DFT (PBEsol) run on Hf3RuZn2 (P4/mmm) finished: min. optical phonon freq. at Γ (imag. as negative) = 71.80 cm-1, basal-plane resistivity due to electron-phonon scattering at 300 K = 36.65 μΩ-cm, c-axis electron-phonon resistivity at 300 K = 26.95 μΩ-cm, electron-phonon coupling strength λ = 0.147, electron mean free path (EMFP) at 300 K = 11.28 nm
DFT (r2SCAN) run on Sr2BiTaO6 (C2/m) finished: calculated Eg = 2.71 eV